DFT results

RPBE ΔSCF on r²SCAN+rVV10 geometries predicts that a Cl atom (bonded to 3 Ru of the surface; one of 2 alike) of reacted Si(nPr)Cl3 (split into C3H7ClSi (on O and Ru) and 2 × Cl (on Ru)) on Ru(0001)-(2×2) with 0.25 ML of O in hcp sites (adsorbate coverage of 0.99 per nm²) (remark: not checked against measurements; other products may be lower) has a core-level Cl 2p3/2 binding-energy shift (relative to Cl bonded to Si in gaseous Si(nPr)Cl3, after adding the adsorbate-free surface's work function) of -2.47 eV.
HSE06 on r²SCAN geometries predicts that an In atom (bonded to 6 O; 3.46 Å from the defect) at interstitial H (charge +1; as a hydroxyl; nearest metals Ga at 2.4 Å, Ga at 2.5 Å, In at 2.7 Å, Ga at 2.8 Å and In at 3.5 Å) in InGaZnO4 (amorphous, low density, 5.53 g/cm³) (remark: such values missed their lab check, which had only other elements; a learned potential made the glass; the sign means little, as η is near 1) has a quadrupole coupling C_Q of ¹¹⁵In of -149 MHz.